vacuum-separated HfO2 (111) slab containing 3 cation planes and constructed from the nonpolar orthorhombic structure (space group Pbcn), Miller indices referred to a 4.9 × 5.7 × 5.2 Å cell, clean surface | r2SCAN on r2SCAN+rVV10 geometries (remark: not checked against measurements; it may have no barrier to the lower form; only metastable) | surface energy per unit area (mean of both faces) 1.48 J m⁻² | energy above the bulk monoclinic (P21/c) polymorph 831.4 meV per cation | abs. face-to-face vacuum-level offset 0.00 eV
surface step SiCl2OC(CH3)(CHC(CH3)(O))* → acac* + SiCl2* on the Co/Si-terminated CoSi(100) surface, acac: acetylacetonate | RPBE//rev-vdW-DF2 | reaction barrier measured from the adsorbed reactant 0.74 eV
α-cristobalite SiO2(101) with 4.9 single silanols per nm², Mg atom (in C16H36MgN4; bonded to 2 N, and to 2 O of the surface) of reacted bis(N,N'-diisopropylacetamidinato)magnesium (turned into C16H36MgN4 (with H2 from the slab, on O)), coverage 0.61 per nm² | r2SCAN ΔSCF on r2SCAN+rVV10 geometries (remark: not checked against measurements; other products may be lower) | core-level Mg 2p3/2 binding-energy shift (relative to Mg bonded to 4 N in gaseous Mg(iPr-amd)2) 0.88 eV | initial-state part of the Mg 2p3/2 shift (relative to Mg bonded to 4 N in gaseous Mg(iPr-amd)2) 1.34 eV | final-state (screening) part of the Mg 2p3/2 shift (relative to Mg bonded to 4 N in gaseous Mg(iPr-amd)2) -0.46 eV
hydroxylated m-ZrO2(-111) slab carrying 4.5 bridging OH per nm², reaction [C4H8O]H* + Ru(EtCp)2 → [C4H8O]Ru(EtCp)* + EtCpH (Ru(EtCp)2 = bis(ethylcyclopentadienyl)ruthenium) at a full inhibitor layer of butanal (bound by butanal + H* → C4H9O*; 3.0 per nm²), less one molecule per cell,, 10 Pa gas pressure, 1.33 nm² cell | transition-state theory on rev-vdW-DF2//r2SCAN+rVV10 (remark: not checked against measurements; an unconfirmed saddle; with estimated vibrations) | log10(k/s⁻¹) from the adsorbed state at 250 °C -12.1
Ti⁺ + H⁻ ion-pair channel in gas-phase electron–TiH collisions | PBE0-D3(BJ)//ωB97X-D3(BJ) (remark: not checked against measurements) | thermochemical reaction threshold ΔE(0 K) 8.39 eV
gas-phase reaction AsH2Et → AsH3 + C2H4 | transition-state theory on ωB97M-V//PBE0-D3(BJ) (remark: not checked against measurements) | decadic logarithm of k∞ in s⁻¹ at a temperature of 200 °C -17.3 | decadic logarithm of k∞ in s⁻¹ at a temperature of 300 °C -11.9 | decadic logarithm of k∞ in s⁻¹ at a temperature of 400 °C -8.0
alpha-Ga2O3 (R-3c), P on O's site | DD-RSH-CAM | nearest-neighbour P–O distance, charge state +3 1.63 Å | magnitude of the P displacement from its lattice site for defect charge +3 1.36 Å | nearest-neighbour P–O distance, charge state +1 1.69 Å | magnitude of the P displacement from its lattice site for defect charge +1 0.87 Å | nearest-neighbour P–Ga distance, charge state -1 2.16 Å | magnitude of the P displacement from its lattice site for defect charge -1 0.06 Å
gas-phase dissociation SiH2(NMe2)2 → SiH(NMe2)2 + H | r2SCAN-D4//ωB97X-D3(BJ) (remark: not checked against measurements) | BDE at 0 K 3.69 eV
a-InGaZnO4 model prepared by cooling at 270 K/ps, O atom (neighbours Ga at 1.84 Å (which has 4 O), Zn at 2.02 Å (4 O), In at 2.03 Å (4 O); 3.01 Å from the defect) at an O vacancy (charge 0; the missing O was bonded to 1 In and 2 Zn; nearest metals Zn at 1.7 Å, Zn at 1.7 Å, In at 2.5 Å, Ga at 3.6 Å and Zn at 3.6 Å) | r2SCAN ΔSCF (remark: not checked against measurements; a learned potential made the glass) | E_B(O 1s) − ⟨E_B(O 1s, defect-free film)⟩ 0.17 eV
NH3 on a Si(100)-(2×1) slab whose dimer atoms each carry one Br, undissociated, 0.85 molecules/nm² | rev-vdW-DF2//r2SCAN+rVV10 (remark: not checked against measurements) | adsorbate binding energy E_b (more negative = stronger binding) -0.16 eV
amorphous phase of In-Ga-Zn-O with 1:2:1 cation stoichiometry, In atom (bonded to 6 O; 3.59 Å from the defect) at interstitial H (charge -1; as a hydroxyl; nearest metals Ga at 2.5 Å, Ga at 2.6 Å, Ga at 2.6 Å, In at 2.7 Å and Ga at 3.4 Å) | r2SCAN (remark: such values missed their lab check, which had only other elements; a learned potential made the glass; metals trap two of the electrons, and in HSE06 such forms are almost never as stable as charge +1; includes a lasting rearrangement of the glass) | ¹¹⁵In NMR quadrupolar coupling parameter C_Q 180 MHz | electric-field-gradient (EFG) asymmetry η 0.74
reaction HfOF2(g) → HfOF(g) + F(g) | PBE0-D3(BJ)//ωB97X-D3(BJ) (remark: not checked against measurements) | BDE at 0 K 6.15 eV
clean Si(001)-(2×1) apart from the reaction site, reaction H* + H* → H2(g) (recombinative desorption) at facing atoms of two dimer rows (Si-H and Ge-H), A = 2.36 nm² per surface cell | HSE06-D3(BJ)//r2SCAN+rVV10 (remark: not checked against measurements; a bare dimer is flat rather than buckled in some state; a state with two lone dangling bonds may have a lower, spin-polarized form) | energy of reaction to the separated products 1.37 eV
4H-SiC, Pd-on-C substitution, 2b site, CN = 4 (Si), d_avg = 1.88 Å | DD-RSH-CAM | highest thermodynamically stable charge state 2 e | minimum stable charge state -1 e
gaseous SnH2(NH2)2⁻, doublet, anion of: diamidodihydridotin | ωB97X-D3(BJ) (remark: the ion is at best metastable) | lowest spin population from Hirshfeld analysis for a terminal hydrogen attached to the tin centre 0.03 | highest net Hirshfeld spin carried by any one H atom bonded only to the central Sn 0.17 | minimum Hirshfeld spin population on a single amido ligand 0.01 | maximum Hirshfeld spin population on a single amido ligand 0.25
SiClCH3 adsorbed on the Si-terminated CoSi2(111) surface | optB88-vdW//rev-vdW-DF2 (remark: the same calculation in rev-vdW-DF2 missed its lab check) | ΔE_f [CH4(g)/SiH4(g)/HCl(g)/H2(g) reference] -1.47 eV